{"compound": "reaction Cu(CH3)* + H* → Cu* + CH4* on Al-terminated θ-CuAl2(001)", "method": "rev-vdW-DF2", "remark": "the saddle is only one stage's, and another may be higher; DFT didn't follow the whole path", "r(Cu···C) of the scissile bond in the transition structure [Å]": 2.07, "length of the forming C-H bond in the transition state [Å]": 1.65, "TS imaginary mode frequency with a frozen slab (absolute value) [cm⁻¹]": 1096, "transition-state net Bader charge of the adsorbate [e]": -0.88, "ZPE correction to Ea,fwd [eV]": 0.00}